Computed values

r²SCAN+rVV10 run on Bi₈Sb (space group No. 164) finished: magnetic moment = 0.0 μ_B/atom
r2SCAN run on NiGeTe (space group No. 29) finished: mass density = 7.71 g/cm^3, energy above the lowest-energy combination of other phases = 82 meV per atom, cohesive energy per atom = 3.73 eV per atom, D(E_F) = 0.17 per eV per atom